First-principles data

GaN, Mg_Ga, charge 0, spin 1/2, about C1 symmetry, nucleus: Ga with 4 N at 1.91 to 1.96 Å, 3.8 Å from the atom with the most spin, mean of 2 alike; PBEsol on HSE06 geometries (remark: may not be the lowest state of this charge; the cell is far too small for this state; not a gapped ground state in this method); ⁶⁹Ga quadrupole coupling constant: -11.0 MHz; site spin magnetisation (Voronoi-cell integration): 0.000 electrons
ZnGaInO4 [P2/m], Pt_Ga, Ga and Zn ordered in rows, charge +2, spin 1/2, about C1 symmetry, nucleus: Ga with 5 O at 1.85 to 2.17 Å, 3.42 Å from the atom with the most spin; r2SCAN on HSE06 geometries; ⁶⁹Ga quadrupole coupling constant: 20.9 MHz; site spin magnetisation (Voronoi-cell integration): 0.008 electrons
beta-Ga2O3 [C2/m], Zn on Ga's site, charge 0, spin 1/2, on the Ga site with 4 O at a mean 1.84 Å, about Cs symmetry, nucleus: Ga with 6 O at 1.93 to 2.14 Å, 4.7 Å from the atom with the most spin, mean of 2 alike; PBEsol on HSE06 geometries; ⁶⁹Ga quadrupole coupling constant: 12.2 MHz; site spin magnetisation (Voronoi-cell integration): 0.000 electrons